Si(111) capped by a monolayer of H, one on each topmost Si, etch step (*Si)3SiF + H2O(g) → (*Si)2SiF(OH) + *SiH (H2O breaking the Si-Si back bond), 1.15 nm^2 surface supercell
functional: r2SCAN+rVV10
remark: not checked against measurements
initial-state adsorption energy E_ads (negative values indicate binding): -0.21 eV
reaction energy from the separated reactants to the product: -0.26 eV

baddeleyite-type HfO₂, point defect P_O, O site with 3 Hf ligands, mean bond length 2.08 Å, net spin moment 1 μB when the charge is +2 and 0 μB when it is +1, metastable geometry at charge +1
functional: r2SCAN + one-dimensional multiphonon theory with HSE06 coupling
remark: it has rearranged away from the named sites; one charge is never the lowest (negative U); the host also self-traps holes; such values missed their lab check badly, and real capture can be far faster
direct multiphonon-emission cross section for valence-band hole capture at 300 K, q = +1: 2.8e-21 cm²

the reaction CH3CH(CH3)NCH* → CH3CH(CH2)NCH* + H* on Al/Co-terminated CoAl(110)
functional: optB88-vdW//rev-vdW-DF2
remark: the same calculation in rev-vdW-DF2 missed its lab check
Ea from the adsorbed reactant: 1.02 eV

RhF₆(ads) on Rh(111)
functional: optB88-vdW//rev-vdW-DF2
remark: the same calculation in rev-vdW-DF2 missed its lab check on binding energies
Gibbs adsorption energy within the harmonic approximation at 200 °C and 10 Pa: -3.11 eV
Gibbs adsorption energy within the harmonic approximation at 300 °C and 10 Pa: -2.87 eV
Gibbs adsorption energy within the harmonic approximation at 400 °C and 10 Pa: -2.63 eV

GaN, point defect Feᵢ, charge +2, spin 2, about Cs symmetry, nucleus: Ga with 4 N at 1.89 to 2.06 Å and 1 Fe at 2.52 Å, 2.52 Å from the atom with the most spin, mean of 2 alike
functional: DD-PBE0 on HSE06 geometries
remark: the isotropic part lacks core polarization
⁶⁹Ga isotropic hyperfine coupling: -8.72 MHz
axial hyperfine coupling constant b of ⁶⁹Ga (with A∥ = a + 2b): 0.72 MHz

hydrogen-containing amorphous carbon (36 at.% H, cell formula C₉₆H₅₄), one He atom, passing through the 26-membered carbon ring at one cell's bottleneck, centered 1.47 Å from the nearest atom of the glass before gas insertion, closest approach He to H 1.81 Å
functional: r2SCAN+rVV10
remark: the glass is a bond-switching model
hop length d over the migration barrier: 7.1 Å
largest net atomic displacement in the glass network on barrier crossing: 0.1 Å
barrier height of that single hop above the higher of its two minima, at coarser numerical settings: 0.50 eV
barrier height of that single hop above the lower of its two minima, at coarser numerical settings: 0.57 eV

ordered Hf₀.₅Zr₀.₅O₂ (space group P2₁), point defect Ga_Hf, ordered structure, atoms exchanged with the bulk elements
functional: r2SCAN with HSE06 band edges
remark: not checked against measurements
energy of defect formation with the Fermi level at the gap centre: 6.20 eV
lowest-formation-energy charge state at midgap: -1 e

isolated system of one neutral phosphorus atom and one neutral barium atom, lowest state found, head-on (180° c.m. scattering), c.m. energies
functional: scalar-relativistic ωB97M-V
remark: not checked against measurements
apsis of the collision at 1000 eV: 0.575 Å
apsis of the collision at 3000 eV: 0.387 Å

OSG (SiCOH) with a Si-CH₂-Si to Si-O-Si ratio of 1:3 (Si₃₂C₁₆O₄₈H₃₂ cell), one H2 molecule, site of lowest insertion energy in one supercell, nearest atom of the unperturbed glass 2.91 Å from its center, tightest contact H–H 2.79 Å
functional: r2SCAN+rVV10
remark: not checked against measurements; the glass is a bond-switching model
dissolution energy (referenced to the free gas, negative if favorable): -0.13 eV
zero-point correction to the dissolution energy: 0.05 eV

Mo-site Cr in free-standing MoSi₂N₄ single layer
functional: r2SCAN+rVV10
remark: such values missed their lab check
(0/1−) thermodynamic transition level above the valence band edge: 1.92 eV
(0/1−) thermodynamic transition level below the conduction band edge: -0.02 eV
vacuum-referenced (0/-1) charge transition level: -3.55 eV

corundum-type Ga₂O₃, point defect Nᵢ
functional: HSE06
remark: a lower state may be missing; a further charge may be stable; this method missed its lab check
highest stable charge state: 5 e
lowest stable charge state q: -1 e

Cu (space group Fm-3m), substitutional In-Pd pair (both on Cu sites), 108-site cell, d_pair = 4.41 Å, site-to-site distance 4.37 Å, 2 host neighbors in common
functional: r2SCAN
nearest Pd–Cu separation: 2.56 Å
Pd off-site displacement: 0.02 Å

4H-SiC (space group P63mc), interstitial H next to interstitial O, 4H polytype, charge 0, spin 1/2, about C1 symmetry, nucleus: Si with 3 C at 1.83 to 1.89 Å and 1 O at 1.87 Å, with the most spin
functional: r2SCAN on HSE06 geometries
remark: this charge is never the stable one; the isotropic part lacks core polarization
²⁹Si a_iso: -48.6 MHz
anisotropic part b of the silicon-29 hyperfine interaction (where A∥ = a + 2b): -25.2 MHz

gas-phase reaction SiFCl3 → SiCl3 + F
functional: PBE0-D3(BJ)
bond dissociation enthalpy at 298 K: 614.3 kJ mol⁻¹
reaction entropy at 298 K and 1 bar: 147 J/(mol K)

amorphous Si₃N₄ surface with 4.3 NH₂ and 4.3 NH groups per nm², surface N atom (bonded to H and 2 Si, and to Al of the adsorbate; 1.0 Å below the adsorbate-free surface's top heavy atom) beside intact adsorbed AlEt3, coverage 0.86 × 10¹⁴ cm⁻²
functional: r2SCAN on r2SCAN+rVV10 geometries
remark: one small patch, and a learned potential made the glass; the surface is metastable, as it has a lower form
N Bader charge (ground state): -2.04 e
Bader charge on N in the core-hole state, including the charge of the hole: -1.65 e

SrTiO₃ (perovskite) with vacancy concentrations of 1/8 V_Ti and 2/8 V_O per formula unit, minimum-energy configuration among those sampled, fully optimized, P1 symmetry, a ≤ b ≤ c in pseudocubic notation
functional: PBEsol on r2SCAN+rVV10 geometries
remark: not checked against measurements
mean Z*aa(Sr): 2.56 e
mean Born charge of strontium in the b direction: 2.56 e
mean Sr Born charge Z* parallel to the c axis: 2.42 e
mean Z*aa(Ti): 6.06 e
mean Born charge of titanium in the b direction: 6.04 e
mean Ti Born charge Z* parallel to the c axis: 6.07 e

second transition state in the aqueous cleavage of the Si-N bond of Si(NH2)3-N(SiH3)2 (a cluster model of silicon nitride) by water (helped by H2PO4⁻), 3 further explicit waters, etchant at 1 mol/L, associative path; at this point: H transfer
functional: B3LYP-D4/C-PCM
Si-N bond distance (bond to the leaving group): 1.771 Å
imaginary frequency magnitude: 579 cm-1

gaseous Al(CF3)Cl2⁺, doublet, cation of: dichloro(trifluoromethyl)aluminium
functional: ωB97X-D3(BJ)
Al-C internuclear distance: 2.582 Å
Al–Cl distance (center to ligand): 2.010 Å
θ_min(C–Al–Cl): 101 °
widest angle at aluminum between Al–C and Al–Cl bonds: 102 °
angle Cl-Al-Cl: 157 °

dried a-SiO₂ with strained, exposed Si atoms and 1.4 free OH groups per nm², C atom (in C2H5S; bonded to 3 H and C) of reacted EtSH (split into C2H5S (on Si) and H (on O)), coverage 0.69 × 10¹⁴ cm⁻²
functional: r2SCAN on r2SCAN+rVV10 geometries
remark: one small patch, and a learned potential made the glass; the surface is metastable, as it has a lower form; other products may be lower
C Bader charge (ground state): 0.02 e
Bader charge on C in the core-hole state, including the charge of the hole: -1.09 e
increase in the adsorbate's Bader electron population with the core hole (an overestimate of the charge transfer): 0.11

OH⁻ attack on a Si(GeH₃)₂F-GeH₃ cluster representing SiGe with Si–Ge bond rupture in aqueous medium, 1 M etchant, 3 more waters treated explicitly, associative channel
functional: ωB97M-V/SMD//B3LYP-D4
remark: this method missed its lab check; no saddle was found, so a constrained structure stands in for it
ΔG(isolated reactants → transition state 2) for cleavage of the Si–Ge bond at 25 °C: -12.8 kJ mol⁻¹

amorphous In-Ga-Zn-O (In:Ga:Zn = 1:1:4), O atom (bonded to 1 Ga and 3 Zn; 2.85 Å from the defect) at interstitial H (charge -1; as H on metal; nearest metals Ga at 1.6 Å, Zn at 2.6 Å, Zn at 2.9 Å, Zn at 3.0 Å and Zn at 3.0 Å)
functional: r2SCAN
remark: not checked against measurements; a learned potential made the glass; usually not the lowest form at this charge; without the cell's charged background, about 0.2 eV higher per unit of positive charge; with the core hole its sign may differ
O 1s binding energy shift without final-state effects, relative to the O average in the defect-free film: 0.11 eV
defect-induced initial-state shift in the O 1s binding energy of the same atom: -0.09 eV

adsorbed Al(CH₃)₃ on Al-terminated Al₃Ta(110)
functional: detailed balance with unit sticking on rev-vdW-DF2
remark: this method missed its lab check on binding energies; some starts fell apart, so it may be short-lived
common logarithm of the desorption rate coefficient k_des in s⁻¹ at 200 °C: 6.5
common logarithm of the desorption rate coefficient k_des in s⁻¹ at 300 °C: 8.5
common logarithm of the desorption rate coefficient k_des in s⁻¹ at 400 °C: 9.9

amorphous In-Ga-Zn-O (In:Ga:Zn = 10:1:1), O atom (bonded to 3 In; 2.45 Å from the defect) at an O vacancy holding one H (charge -1; as H on metal; the missing O was bonded to 4 In; nearest metals In at 2.2 Å, In at 2.4 Å, In at 2.5 Å, In at 2.6 Å and In at 2.6 Å)
functional: LAK on r2SCAN geometries
remark: such values missed their lab check; a learned potential made the glass; it may ionize in a larger cell; metals trap two of the electrons, and in HSE06 such forms are almost never as stable as charge +1
¹⁷O quadrupole coupling C_Q (eQV_zz/h): 3.71 MHz

tBuOH adsorbed on hydroxylated α-Al2O3(0001), with 15.3 bridging OH per nm², not dissociated, surface concentration 0.73E14 cm-2
functional: rev-vdW-DF2//r2SCAN+rVV10
remark: not checked against measurements
energy of adsorption, negative when adsorption is favorable: -0.80 eV

the gas-phase dissociative ionization e⁻ + BMe2(OMe) → BMe2⁺ + OCH3 + 2 e⁻
functional: r2SCAN-D4//ωB97X-D3(BJ)
remark: not checked against measurements
thermodynamic threshold energy at 0 K: 11.58 eV

ligand detachment step Al(N(CH₃)₃)(a) → Al(a) + N(CH₃)₃(a) on the Ir(111) slab
functional: rev-vdW-DF2
remark: this method puts whole depositions too far uphill
reaction energy at infinite separation of the adsorbed species: 0.43 eV

amorphous In-Ga-Zn oxide (In:Ga:Zn = 2:3:1), O vacancy (charge +1; the missing O was bonded to 2 In and 2 Ga; nearest metals Ga at 1.8 Å, Ga at 2.1 Å, In at 2.2 Å, In at 2.5 Å and Zn at 3.3 Å)
functional: HSE06 on r2SCAN geometries
remark: not checked against measurements; a learned potential made the glass; this form is never the stable one in HSE06
standard deviation of the full EPR spectrum due to In, Ga and H hyperfine splittings: 96.4 mT
root-mean-square width of the entire electron spin resonance spectrum arising from indium, gallium and hydrogen hyperfine interactions (neglecting the nucleus that broadens it most): 30.8 mT
participation ratio P of the spin distribution (~170-atom cell, whole cell = 1): 0.038

gaseous SnMe2(OMe), name: methoxodimethyltin
functional: ωB97X-D3(BJ)
Hirshfeld charge on Sn: 0.45 e
least positive Hirshfeld charge on one methyl ligand: -0.10 e
highest Hirshfeld charge on any one methyl ligand: -0.09 e
Hirshfeld charge on the methoxy ligand: -0.26 e
Hirshfeld spin population on the Sn atom: 0.66
Hirshfeld spin population of each methyl group bound to the central atom: 0.12

gas-phase dissociative ionization e⁻ + InH2(NMe3) → InH2 + NMe3⁺ + 2 e⁻
functional: CCSD(T)//ωB97X-D3(BJ)
remark: not checked against measurements
thermodynamic threshold energy at 0 K: 8.66 eV

the reaction cyclo[CH(O)CHCHCHCHCH]* → C6H6* + O* on Ru(10-11)
functional: harmonic transition-state theory on RPBE//rev-vdW-DF2
200 °C forward rate constant, log10(k/s⁻¹): 8.4
300 °C forward rate constant, log10(k/s⁻¹): 9.3
400 °C forward rate constant, log10(k/s⁻¹): 9.9
log10 of the site-normalized backward rate constant in s⁻¹ at unit coverages, 300 °C: -1.5

amorphous hydrogenated silicon carbide (a-SiC:H) containing 42 at.% hydrogen (Si₄₀C₄₄H₆₀ model), reaction Si-CH3 + H2O → Si-OH + CH4 of one molecule with one Si-CH3 bond, minimum encountered when sampling such bonds
functional: r2SCAN on r2SCAN+rVV10 geometries
remark: barely checked against measurements; the glass is a bond-switching model; probably about 0.2 eV too low, to judge by coupled cluster on molecules
ETS (vs. free gas + empty glass): 1.77 eV

anatase TiO2 with 2 Lu for Ti and 1 O vacancy in 12 formula units, lowest arrangement found, stress-free
functional: PBEsol
remark: the same calculation in r2SCAN+rVV10 missed its lab check; the rutile cell can't hold a distortion that may lower it; these methods wrongly put other TiO2 phases below rutile
total energy referenced to the rutile polymorph: -68.3 meV per formula unit